DFT results

Calculations on a Zn atom (bonded to 4 O; 2.92 Å from the defect) at an O vacancy (charge +2; the missing O was bonded to 4 In; nearest metals In at 2.2 Å, In at 2.5 Å, In at 2.6 Å, In at 2.6 Å and Zn at 2.9 Å) in amorphous In-Zn mixed oxide with a molar In-to-Zn ratio of 1:3 with r2SCAN meta-GGA (remark: such values missed their lab check; a learned potential made the glass; the sign means little, as η is near 1) yield a ⁶⁷Zn quadrupolar coupling constant C_Q of -14.8 MHz and a quadrupole asymmetry parameter η of 0.90.
Calculations on a Zn atom (bonded to 5 O at 1.97 to 2.19 Å) in amorphous InGaZnO_x (In/Ga/Zn molar ratio 2/1/1) (melt-quench model no. 7, without defects) with HSE06 on r2SCAN geometries (remark: such values missed their lab check; a learned potential made the glass) yield a ⁶⁷Zn quadrupolar coupling constant C_Q of 21.7 MHz.
With r2SCAN with semicore states, we obtain for a Zn atom (bonded to 4 O at 1.93 to 1.99 Å) in amorphous InGaZnO4 of low density (4.75 g/cm³) (defect-free, quenched sample 4) (remark: such values missed their lab check; a learned potential made the glass) a ⁶⁷Zn quadrupolar coupling constant C_Q of -12.5 MHz.
Calculations on a Zn atom (bonded to 4 O at 1.89 to 1.99 Å) in amorphous In-Ga-Zn oxide (In:Ga:Zn = 1:1:2) (defect-free, quenched sample 5) with HSE06 on r2SCAN geometries (remark: such values missed their lab check; a learned potential made the glass) yield a ⁶⁷Zn quadrupolar coupling constant C_Q of 18.6 MHz.
Calculations on a Zn atom (bonded to 5 O; to 4 O without the defect; 3.39 Å from the defect) at interstitial H (charge -1; as a hydroxyl; nearest metals Zn at 2.5 Å, Ga at 2.6 Å, Zn at 2.6 Å, Zn at 2.6 Å and In at 2.7 Å) in amorphous InGaZnO_x (In/Ga/Zn molar ratio 3/1/2) with r2SCAN meta-GGA (remark: such values missed their lab check; a learned potential made the glass; it may ionize in a larger cell; metals trap two of the electrons, and in HSE06 such forms are almost never as stable as charge +1; includes a lasting rearrangement of the glass) yield a ⁶⁷Zn quadrupolar coupling constant C_Q of 30.4 MHz and a quadrupole asymmetry parameter η of 0.36.
With HSE06 on r2SCAN geometries, we obtain for a Zn atom (neighbours O at 1.91, 1.96 and 2.01 Å; H at 1.71 Å; nearest metal Zn at 2.89 Å; 1.71 Å from the defect) at interstitial H (charge -1; as H on metal; nearest metals Zn at 1.7 Å, In at 1.8 Å, In at 2.7 Å, Zn at 3.3 Å and In at 3.4 Å) in amorphous InGaZnO_x (In/Ga/Zn molar ratio 1/3/6) (remark: such values missed their lab check; a learned potential made the glass; usually not the lowest form at this charge; the sign means little, as η is near 1) a ⁶⁷Zn quadrupolar coupling constant C_Q of 19.9 MHz and a quadrupole asymmetry parameter η of 0.98.
With r2SCAN meta-GGA, we obtain for a Zn atom (bonded to 5 O; 2.31 Å from the defect) at interstitial H (charge -1; as a hydroxyl; nearest metals Zn at 2.3 Å, Zn at 2.3 Å, Zn at 2.5 Å, In at 2.7 Å and In at 3.1 Å) in amorphous In-Ga-Zn oxide (In:Ga:Zn = 4:2:3) (remark: such values missed their lab check; a learned potential made the glass; it may ionize in a larger cell; metals trap two of the electrons, and in HSE06 such forms are almost never as stable as charge +1) a ⁶⁷Zn quadrupolar coupling constant C_Q of 10.8 MHz and a quadrupole asymmetry parameter η of 0.70.
Calculations on a Zn atom (bonded to 4 O; 3.87 Å from the defect) at an O vacancy (charge +2; the missing O was bonded to 3 In and 2 Zn; nearest metals Zn at 2.2 Å, In at 2.4 Å, In at 2.4 Å, Zn at 2.4 Å and In at 2.6 Å) in amorphous In-Zn mixed oxide with a molar In-to-Zn ratio of 1:2 with r2SCAN meta-GGA (remark: such values missed their lab check; a learned potential made the glass) yield a ⁶⁷Zn quadrupolar coupling constant C_Q of 31.3 MHz and a quadrupole asymmetry parameter η of 0.09.
With r2SCAN meta-GGA, we obtain for a Zn atom (bonded to 5 O at 1.90 to 2.29 Å) in amorphous InGaZnO_x (In/Ga/Zn molar ratio 2/1/2) (melt-quench model no. 4, without defects) (remark: such values missed their lab check; a learned potential made the glass) a ⁶⁷Zn quadrupolar coupling constant C_Q of 15.0 MHz and a quadrupole asymmetry parameter η of 0.84.
Calculations on a Zn atom (bonded to 4 O at 1.89 to 2.06 Å) in amorphous InGaZnO_x (In/Ga/Zn molar ratio 10/1/1) (melt-quench model no. 3, without defects) with HSE06 on r2SCAN geometries (remark: such values missed their lab check; a learned potential made the glass) yield a ⁶⁷Zn quadrupolar coupling constant C_Q of 22.4 MHz.
Calculations on a Zn atom (with a share of the trapped electrons; neighbours O at 1.90, 1.93 and 2.05 Å; nearest metal In at 2.64 Å; 4.1 Å from the defect) at interstitial H (charge -1; as a hydroxyl; nearest metals Zn at 2.1 Å, In at 2.4 Å, Zn at 2.5 Å, Zn at 2.6 Å and Zn at 2.9 Å) in amorphous InGaZnO_x (In/Ga/Zn molar ratio 5/1/6) with HSE06 on r2SCAN geometries (remark: such values missed their lab check; a learned potential made the glass; the structure isn't a minimum in HSE06; it may ionize in a larger cell; metals trap two of the electrons, and in HSE06 such forms are almost never as stable as charge +1; includes a lasting rearrangement of the glass) yield a ⁶⁷Zn quadrupolar coupling constant C_Q of -21.0 MHz and a quadrupole asymmetry parameter η of 0.74.
Calculations on a Zn atom (bonded to 5 O at 1.95 to 2.29 Å) in amorphous InGaZnO_x (In/Ga/Zn molar ratio 2/3/1) (melt-quench model no. 2, without defects) with HSE06 on r2SCAN geometries (remark: such values missed their lab check; a learned potential made the glass) yield a ⁶⁷Zn quadrupolar coupling constant C_Q of -23.6 MHz.